Computed values

- diamond cubic Si [Fd-3m], Au on Si's site next to Ge on Si's site, net spin 3 μB at charge 0 and 2 μB at charge -1, in a metastable form at charge -1: HSE06 hybrid DFT (remark: the spin is unsure; the pair isn't bound at some charges; such values missed their lab check) relaxation energy (charge 0, from the geometry of charge -1) 0.16 eV, Huang Rhys factor (charge 0, from the geometry of charge -1) 11, effective phonon energy (charge 0, along the 0/-1 configuration coordinate) 15 meV, relaxation energy (charge -1, from the geometry of charge 0) 0.15 eV, Huang Rhys factor (charge -1, from the geometry of charge 0) 10, effective phonon energy (charge -1, along the 0/-1 configuration coordinate) 14 meV
- gas-phase dissociation Ni(allyl)(hfac) → Ni(hfac) + allyl, hfac: hexafluoroacetylacetonato: ωB97M-V//ωB97X-D3(BJ) (remark: not checked against measurements) bond dissociation energy at 0 K 2.43 eV
- amorphous Ga-Zn-O with Ga:Zn = 2:1, Ga atom (with a share of the trapped electrons; neighbours O at 1.83, 1.86 and 1.91 Å; nearest metal Zn at 2.49 Å; 1.57 Å from the defect) at an O vacancy (charge 0; the missing O was bonded to 2 Ga and 1 Zn; nearest metals Ga at 1.5 Å, Ga at 1.6 Å, Zn at 1.6 Å, Zn at 3.7 Å and Ga at 3.8 Å): LAK ΔSCF on r2SCAN geometries (remark: not checked against measurements; a learned potential made the glass) core-level Ga 2p binding-energy shift (relative to its element's mean in the defect-free film) -0.25 eV
- monolayer WS<sub>2</sub> capped with amorphous HfO<sub>2</sub>, Hf atom (bonded to 5 O at 1.97 to 2.11 Å; 3.2 Å from the defect's centre; 2.1 Å into the amorphous HfO2 from the interface) at an O dangling bond (backed by one Hf) (charge +1; 2.5 Å into the amorphous HfO2 from the interface) in a stack: HSE06 ΔSCF on HSE06+D3(BJ) geometries (remark: atoms' shifts narrowly missed their lab check; one small model of the interface; atoms move off their sites; the frozen core made Hf's shifts 21% too large in test molecules) core-level Hf 4f binding-energy shift (relative to the same atom without the defect) 0.08 eV
- a-Si:H with C_H = 10 at.% (simulation cell: H<sub>12</sub>Si<sub>108</sub>), one Xe atom, at one cell's bottleneck, in a ring of 15 Si atoms, centred 1.26 Å from the nearest atom of the undisturbed glass, closest contact Xe to H 2.64 Å: r2SCAN on r2SCAN+rVV10 geometries (remark: not checked against measurements; a learned potential made the glass) barrier to permeation (highest point of the easiest path through the glass, relative to the free gas) 5.03 eV, barrier to diffusion (highest point of the easiest path through the glass, relative to the lowest site) 3.16 eV
- initially adsorbate-free TiN(100) slab with H added at an areal density of 22.4 nm⁻², recoil ejection of NH3 from the surface, surface-normal impulse toward the vacuum on all of NH<sub>3</sub>, linked to the slab by 1 N–Ti bond, its N located 0.64 Å below the uppermost atom, 0.71 nm² cell at 0 K: r2SCAN meta-GGA length of its N-Ti bond to the surface (before the kick) 2.25 Å, mean N-H bond length within the group (before the kick) 1.03 Å, total Bader charge of the group (before the kick) 0.01 e, Bader charge of the kicked N (before the kick) -1.34 e, mean Bader charge of the Ti bonded to it (before the kick) 1.67 e
- [WOF<sub>4</sub>(H<sub>2</sub>O)]⁻ anion in water, distorted octahedral geometry, doublet spin state: ωB97M-V/SMD//B3LYP-D4 with no outer waters Wiberg bond order from W to F 0.56, Wiberg bond order from W to oxo 1.82, Wiberg bond order from W to water 0.19
- amorphous Ru<sub>50</sub>Zr<sub>50</sub> with one Zr atom replaced by Pt, averaged over the different sites: r2SCAN meta-GGA (remark: a learned potential made the glass) Bader charge of Pt -1.16 e, Bader volume of Pt 21.6 Å³, magnetic moment of Pt 0 μB, distance from Pt to its nearest atom 2.73 Å
- amorphous HfO2 with 6.7 F per nm², O atom (bonded to H and C; donating an H bond to F) of intact adsorbed HCOOH, coverage 0.84 per nm²: PBEsol ΔSCF on r2SCAN+rVV10 geometries (remark: its lab check passed, but had no case like this; one small patch, and a learned potential made the glass; the surface is metastable, as it has a lower form; at best metastable, as a reacted form is lower; a bond of the surface opens; less sure, as electrons probably drifted into a level that the hole pulls down) core-level O 1s binding energy (from the vacuum level of the adsorbate-free surface, calibrated to one measured line) 539.87 eV, core-level O 1s binding-energy shift (relative to the substrate's own line) 4.10 eV
- bare RuAl(110), ordered monolayer of the phosphonic acid C4H11O3P (R-PO(OH)2 → RPO3* + H2, R = butyl), 3.99 molecules per nm², 1 per cell: BEEF-vdW on rev-vdW-DF2 geometries (remark: not checked against measurements; r2SCAN+rVV10's magnetism here may be an artefact) reaction energy per molecule (from the uncoated surface and the gas, negative if favourable) -1.64 eV, work function of the uncoated surface 4.91 eV
- additional O atom adsorbed on the Si-terminated (110) surface of Mo<sub>3</sub>Si carrying 11.8 preadsorbed O per nm², A = 1.35 nm²: rev-vdW-DF2 (remark: the surface itself rearranges; the layer has a lower arrangement that the search missed) net Bader charge on the adsorbate -1.35 e, work function change on adsorption 0.17 eV, highest harmonic wavenumber of the adsorbate 782 cm-1
- reaction Co(tmeda)Cl2* + AlH3* → Co(tmeda)Cl* + AlH3Cl* on Co(0001), tmeda: tetramethylethylenediamine: r2SCAN+rVV10//rev-vdW-DF2 (remark: this method puts whole depositions too far uphill; a bond is so stretched that an adsorbate may be little more than its pieces; a pose with a barely broken bond is lower) reaction energy (each species adsorbed separately) -0.50 eV
- Al7BN8 [Cm], Na on Al's site, an ordered alloy, on the 4b site with 4 N neighbours at a mean 1.90 Å, with the pure elements as reservoirs: r2SCAN with HSE06 band edges (remark: a lower state may be missing; not converged with the cell's size; not checked against measurements) formation energy with Fermi level in mid gap 5.07 eV, most stable charge with Fermi level in mid gap -2 e
- bare Pd(111), N atom (in H3N2; bonded to H and N, and to Pd of the surface) of the adsorbed product of the step N2H4 → NHNH2* + H* (N2H4 dissociates at a bond to H), coverage 0.95 per nm²: PBEsol ΔSCF on r2SCAN+rVV10 geometries (remark: not checked against measurements; the product may have lower forms) core-level N 1s binding-energy shift (relative to N bonded to 2 H and N in gaseous N2H4, after adding the adsorbate-free surface's work function) -2.44 eV
- bare rutile SnO2(110), ordered monolayer of the thiol C6H5F9S (R-SH → RS* + H*, R = 1H,1H,2H,2H-perfluorohexyl, H* on a surface anion): rev-vdW-DF2 (remark: not checked against measurements; sensitive to the slab's thickness; a small difference, which magnifies errors) reaction energy per added molecule (on going from 1.86 to 2.33 per nm², negative if favourable) -2.2 eV, reaction energy per added molecule (on going from 2.33 to 3.11 per nm², negative if favourable) -1.8 eV
- Si(OH)<sub>3</sub>-OAs(OH)<sub>2</sub> + H<sub>2</sub>PO<sub>4</sub>⁻ reaction in water (Si–O cleavage, cluster model of arsenic-doped oxide), 3 additional explicit waters, etchant concentration 1 mol/L, associative mechanism, alternative to the lowest-energy path located: ωB97M-V/SMD//B3LYP-D4 (remark: this method missed its lab check) Gibbs energy barrier at 25 °C (largest rise from the reactants or any minimum reached first) 59.1 kJ/mol